First-principles data

non-crystalline InGaZnO4, O atom (neighbours Ga at 1.87 Å (which has 4 O), Zn at 1.89 Å (4 O), Zn at 1.96 Å (4 O); 2.54 Å from the defect) at an O vacancy (charge 0; the missing O was bonded to 1 In and 3 Zn; nearest metals In at 1.6 Å, Zn at 1.8 Å, Zn at 2.2 Å, Zn at 2.6 Å and In at 3.2 Å) | LAK with a full core hole on r2SCAN geometries (remark: such values missed their lab check; a learned potential made the glass) | O K-edge XANES onset shift (same atom, with defect minus without): 0.20 eV | change in oxygen K-edge X-ray absorption centroid energy from that of the same atom without the defect: 0.14 eV